(010) Sc3RhCo2Ge3 surface [Amm2, no. 38], slab thickness = 16.6 Å | r2SCAN+rVV10 | surface energy: 2.37 J/m2
(110) TiIrCoSi surface [F-43m, no. 216], slab thickness = 8.3 Å | r²SCAN (remark: not the ground state) | surface energy: 2.07 J/m2
Ti2MoAl [P4/mmm], (110) surface, 13.7 Å film | MACE-MPA-0 (machine-learned potential) | surface energy: 2.00 J/m2
(110) Mg2NbIr surface [F-43m, no. 216], slab thickness = 9.0 Å | PET-OMat-S (machine-learned potential) | surface energy: 1.51 J/m2
Rb2TiF5 [Immm], (010) surface, 6.3 Å film | HSE (remark: doubtful: it includes the strain energy of another functional's geometry) | surface energy: 0.43 J/m2
(11-20) IrCu3 surface [R-3m, no. 166], slab thickness = 3.9 Å | DFT-LDA (remark: doubtful: it includes the strain energy of another functional's geometry) | surface energy: 2.88 J/m2
(10-10) Sc3RuGa2Al3 surface [P-62m, no. 189], slab thickness = 17.2 Å | MACE-MPA-0 (machine-learned potential) | surface energy: 1.35 J/m2
(11-20) CdSnO3 surface [R3c, no. 161], slab thickness = 5.5 Å | r2SCAN+D3(BJ)-ATM (remark: doubtful: it includes the strain energy of another functional's geometry) | surface energy: 1.34 J/m2
(101) YAg8 surface [I4/mmm, no. 139], slab thickness = 7.6 Å | r²SCAN | surface energy: 0.98 J/m2
(100) YPd2Ge2 surface [I4/mmm, no. 139], slab thickness = 6.3 Å | r²SCAN | surface energy: 1.45 J/m2
(10-11) Nb10Ge7 surface [P-31m, no. 162], slab thickness = 8.4 Å | r2SCAN+rVV10 (remark: doubtful: it includes the strain energy of another functional's geometry) | surface energy: 2.17 J/m2
Mg2YPd4Al [R-3m], (11-20) surface, 6.8 Å film | r²SCAN | surface energy: 1.17 J/m2
(010) La2YRhPd2Sn3 surface [Amm2, no. 38], slab thickness = 13.1 Å | r2SCAN+SOC (remark: doubtful: it includes the strain energy of another functional's geometry) | surface energy: 1.13 J/m2
(111) RuIr3 surface [Pm-3m, no. 221], slab thickness = 4.4 Å | HSE (remark: doubtful: it includes the strain energy of another functional's geometry) | surface energy: 2.77 J/m2
(001) Ba3Si2As4 surface [C2/c, no. 15], slab thickness = 9.7 Å | r²SCAN | surface energy: 0.38 J/m2
ZrRhZnIn [F-43m], (110) surface, 6.9 Å film | SevenNet-l3i5 (machine-learned potential) | surface energy: 0.81 J/m2
(100) FeTi2Si2 surface [P4/mbm, no. 127], slab thickness = 9.0 Å | GGA-PBEsol | surface energy: 2.60 J/m2
(100) BaCaLa surface [P4/nmm, no. 129], slab thickness = 5.9 Å | r2SCAN+SOC | surface energy: 0.54 J/m2
TiFeIrGa [F-43m], (110) surface, 6.3 Å film | vdW-DF2 (remark: doubtful: it includes the strain energy of another functional's geometry) | surface energy: 1.56 J/m2
NiTeS2 [R-3m], (11-20) surface, 3.4 Å film | r²SCAN | surface energy: 0.28 J/m2
(100) SrMgGaGe2 surface [I-4m2, no. 119], slab thickness = 4.3 Å | HSE (remark: doubtful: it includes the strain energy of another functional's geometry) | surface energy: 0.78 J/m2
Sr2In2Al [C2/m], (100) surface, 10.4 Å film | r²SCAN | surface energy: 0.89 J/m2
PtNi3Cu2Al4 [P3m1], (11-20) surface, 8.0 Å film | vdW-DF3-opt2 (remark: doubtful: it includes the strain energy of another functional's geometry) | surface energy: 1.70 J/m2
(110) MgLa2O4 surface [Cmce, no. 64], slab thickness = 12.5 Å | r²SCAN | surface energy: 1.41 J/m2
(100) BaGa3Al surface [I4mm, no. 107], slab thickness = 13.6 Å | N12 (remark: doubtful: it includes the strain energy of another functional's geometry) | surface energy: 0.83 J/m2
(001) MgSnSi2O6 surface [C2/c, no. 15], slab thickness = 5.1 Å | GGA-PBEsol | surface energy: 0.64 J/m2
In2Ga2S3Se3 [C2], (100) surface, 14.3 Å film | r²SCAN (remark: doubtful: it includes the strain energy of another functional's geometry) | surface energy: 0.34 J/m2
(110) Ti2Mo2Ru surface [I4/mmm, no. 139], slab thickness = 8.7 Å | r2SCAN+D3(BJ)-ATM | surface energy: 2.95 J/m2
(110) TiNbWAl surface [F-43m, no. 216], slab thickness = 9.0 Å | PET-OMat-S (machine-learned potential) | surface energy: 2.09 J/m2
(11-20) BaAuO2 surface [R-3m, no. 166], slab thickness = 8.4 Å | SevenNet-l3i5 (machine-learned potential) | surface energy: 0.40 J/m2
(110) NaCaCoH6 surface [F-43m, no. 216], slab thickness = 7.3 Å | HSE | surface energy: 0.59 J/m2
(010) RbBeCl3 surface [Cmc21, no. 36], slab thickness = 20.6 Å | PET-OMAD-S (machine-learned potential) | surface energy: 0.09 J/m2